Simulation summary

r2SCAN meta-GGA predicts that PrRh3B2 (#191) has a plasma frequency ωp of 5.0 eV, an RMS Fermi speed of 0.49 ×10⁶ m/s, an ω_log of 15 meV, a λ-weighted rms phonon frequency √⟨ω²⟩ of 23 meV, a λ⟨ω²⟩ of 440 meV² and a λ-weighted median phonon energy of 13 meV. r2SCAN meta-GGA predicts that BaPdSi3 (#107) has a superconducting pairing gap of 0.47 meV, a relative variation of the superconducting energy gap Δ of 43 %, a superconducting London penetration depth of 50 nm, a SC coherence length (ξ) of 210 nm, an electronic heat capacity coefficient renormalised by electron-phonon coupling of 6.6 mJ/(K² mol of formula units) and a DOS at EF summed over both spin channels of 0.35 per eV per atom.